{"compound": "ordered ScPtGa1.5Al0.5", "space_group": "No. 8", "system": "(010) surface plane, 10.5 Å thin film", "method": "DFT (PBEsol)", "workfunction [eV]": 4.46}